CrIr3 [Pm-3m, no. 221], ε_[111] = +1.5%, uniaxial by HSE06 (remark: doubtful) => theoretical band gap 0.0 eV
YCo2NiGa4 [R-3m, no. 166], ε_[0001] = -1%, uniaxial by HSE06 => electronic density of states near the Fermi level (within about 0.2 eV) 0.371 states/eV per atom, ΔE vs. the undeformed cell 0.722 meV/atom, axial stress under uniaxial loading (tensile positive) -1.463 GPa
CuInSn [P4mm, no. 99] by SCAN => cell volume per atom 21 Å^3/atom
WIrNi4 [F-43m, no. 216], (001) in-plane biaxial strain of -1.5% by PBEsol => electronic density of states near the Fermi level (within about 0.2 eV) 1.030 states/eV per atom, ΔE vs. the undeformed cell 8.860 meV/atom, avg. in-plane stress (+ = tension) -8.269 GPa
Cu4Co3IrTe8 [R-3m] by PBEsol => electronic density of states near the Fermi level (within about 0.4 eV) 0.425 states/eV per atom, G_H 15.98 GPa, Young's modulus E in the Hill approximation 44.61 GPa, single-crystal elastic constant C11 84.79 GPa, single-crystal elastic constant C12 42.64 GPa, single-crystal elastic constant C13 58.26 GPa
LaLuAl2O6 [P4/mmm, no. 123] by PET-OMAD-S (machine-learned potential) => cell volume per atom 10 Å^3/atom
BaSrNH [P63mc], on the lattice of BaCaNH by PBEsol => theoretical E_g^dir 1.190 eV
ZnSnO3 [I4/mcm, no. 140] by AM05 (remark: without LO-TO splitting) => highest optical phonon frequency at Γ 906 cm⁻¹